Computed values

rhombohedral Ag-Cu compound Ag2Cu3 (10-11) surface in R-3m, 9.4 Å slab by vdW-DF-cx → density of states within about 0.2 eV of the Fermi level 0.274 states/eV per atom
triclinic V-W-Mo compound V3W3Mo (010) surface in P-1, 12.6 Å slab by DFT-LDA → density of states within about 0.2 eV of the Fermi level 0.897 states/eV per atom
trigonal Ag-Cu-In compound Ag4CuIn (11-20) surface in P3m1, 8.8 Å slab by r2SCAN meta-GGA (remark: doubtful) → density of states within about 0.2 eV of the Fermi level 0.397 states/eV per atom
rhombohedral Hf2TaS3Se3 in R3, sheet, 1-layer-thick film by HSE06+D3(BJ) → density of states within about 0.2 eV of the Fermi level 0.365 states/eV per atom